## amorphous 49.2In2O3-20.3Ga2O3-30.5MgO (mol%)
r2SCAN+rVV10 results
remark: a learned potential made the glass
density (d): 6.044 g/cm3
Young modulus: 119 GPa
mean number of nearest neighbours around a cation: 5.23
bond length (mean): 2.080 Å
energy of formation ΔEf: -2.01 eV atom⁻¹